With DFT (PBEsol), we obtain for Mg2STe (R3m) (+3% biaxial strain in the (0001) plane) an average volume per atom of 28.5 Å3/atom.
Calculations on TiTa2C2 (Immm) with HSEsol yield an average volume per atom of 12.4 Å3/atom.
Calculations on CoCu2 (P-62m, #189) with DFT (r2SCAN) yield an average volume per atom of 11.4 Å3/atom.
Calculations on CdFe2SiP (I4mm, #107) with r²SCAN+rVV10 yield an average volume per atom of 13.4 Å3/atom.
Calculations on HfTiSi2C4 (P3m1, #156) with vdW-DF-cx yield an average volume per atom of 12.5 Å3/atom.
Calculations on LiZnAs (Cmc21) with DFT (PBEsol) yield an average volume per atom of 16.3 Å3/atom.
With r²SCAN+rVV10, we obtain for VNbMo4 (P-3m1) an average volume per atom of 15.5 Å3/atom.
Calculations on ScGa3Al2 (P-3m1, #164) with MS2 yield an average volume per atom of 17.3 Å3/atom.